{"compound": "C10H8N2S2", "space_group": "No. 14", "system": "P = 6 GPa", "method": "r²SCAN+rVV10", "remark": "doubtful", "effective mass of electrons [m_0]": 0.89}
{"compound": "AgBGeS4", "space_group": "I-4", "method": "HSE", "effective mass of electrons [m_0]": 0.45}
{"compound": "Zn5SeTe4", "space_group": "No. 8", "system": "+1% [001] uniaxial strain", "method": "LDA", "effective mass of electrons [m_0]": 0.08}
{"compound": "rhombohedral Bi2Te3", "space_group": "R-3m", "system": "+0.8% uniaxial strain along [0001]", "method": "r²SCAN", "effective mass of electrons [m_0]": 0.13, "experimental value": "unstrained Bi2Te3 (tetradymite, R-3m): electron mass = 0.58 m_e (density-of-states)"}
{"compound": "Al2Se3", "space_group": "No. 33", "system": "+1.6% [100] uniaxial strain", "method": "r²SCAN", "remark": "doubtful", "effective mass of electrons [m_0]": 0.17}
{"compound": "WOBr2I2", "space_group": "No. 1", "method": "r²SCAN+rVV10", "effective mass of electrons [m_0]": 0.49}
{"compound": "Xe", "space_group": "No. 194", "system": "P = 6 GPa", "method": "GLLB-SC", "effective mass of electrons [m_0]": 0.49}
{"compound": "K4Li2AlGaP4", "space_group": "No. 23", "system": "P = 2 GPa", "method": "r²SCAN", "effective mass of electrons [m_0]": 0.71}
{"compound": "BaSc2HfO6", "space_group": "No. 123", "method": "r²SCAN", "effective mass of electrons [m_0]": 0.65}
{"compound": "KFeF6", "space_group": "R-3", "method": "MS1", "remark": "doubtful", "effective mass of electrons [m_0]": 6.82}
{"compound": "MgHg2ZnTe4", "space_group": "No. 25", "method": "GGA-PBEsol", "effective mass of electrons [m_0]": 0.04}
{"compound": "CaOF", "space_group": "No. 12", "method": "LDA", "effective mass of electrons [m_0]": 1.15}
{"compound": "C4H4Cl2", "space_group": "P-1", "system": "at 3 GPa", "method": "r²SCAN+D3(BJ)", "effective mass of electrons [m_0]": 0.86}
{"compound": "InPS2Se2", "space_group": "No. 1", "method": "rev-vdW-DF2", "effective mass of electrons [m_0]": 0.25}
{"compound": "zircon-type YbAsO4", "system": "-3% [001] uniaxial strain", "method": "HSE", "effective mass of electrons [m_0]": 0.42}
{"compound": "ZnAl2O4 spinel", "space_group": "No. 227", "system": "strained +4.5% in shear between [001] and [110]", "method": "MGGAC", "effective mass of electrons [m_0]": 0.38}